First-principles data

formula & space group & case & method & remark & result \\
\hline
CoSeBr & Pmmn & isolated sheet, 1 layer & HISS & doubtful: the run may have ended in a false, metastable or unconverged electronic or spin state & magnetic moment per atom 0.03 Bohr magnetons per atom \\
Hf$_6$VSb$_2$ & P-62m & - & WC & - & DOS within ~0.4 eV of E$_F$ 0.763 states/eV per atom \\
ScZrRuGa(110) & P4mm & 11.5 Å film & HSE06 hybrid DFT & - & E$_{vac}$ − E$_F$ 4.25 eV \\
RaCd2Sb2 & P-3m1 & Au substituting for Cd, 1 in 12 & DFT (PBEsol) & - & DOS within ~0.4 eV of E$_F$ 0.249 states/eV per atom \\
Ti2AlSn & P4/mmm & neutral Al interstitial, 32-atom cell, from the pure elements & DFT (PBEsol) & - & ΔE$_f$ 3.20 eV \\
Sc$_2$Hf$_3$Co$_2$ & P-1 & - & DFT (PBEsol) & - & mean atomic volume 18.5 Å³/atom \\
Ta$_2$MnFe$_7$Cd$_2$ & Pm & - & PBEsol+DMFT & - & theoretical bandgap energy 0.00 eV \\
ditungsten boride & I4/mcm & tungsten-site bismuth, 1 in 16 & vdW-DF3-opt1 & doubtful: it includes the strain energy of another functional's geometry & ΔE$_{sub}$ 5.19 eV \\
L12 Fe$_3$Ni(111) & - & 6.0 Å film & DFT (PBEsol) & - & γ$_{surf}$ 2.56 J/m2 \\
L21 Co$_2$FeAl & - & cobalt-site lithium, 25% Li & HSE06 hybrid DFT & - & DOS within ~0.4 eV of E$_F$ 0.272 states/eV per atom; spin polarisation near the Fermi level -13.33 %; net spin magnetic moment per cell 10.19 μ_B; highest spin magnetic moment among all atomic sites 3.158 μ_B \\
cesium hexabromouranate(IV) & Fm-3m & - & HSE06 hybrid DFT & doubtful: the run may have ended in a false, metastable or unconverged electronic or spin state & theoretical bandgap energy 2.59 eV \\
tetragonal GaZnAu$_{4}$Ce & I$\bar{4}$m2, No. 119 & - & DFT (PBEsol) & - & E$_{form}$ -0.47 eV/atom \\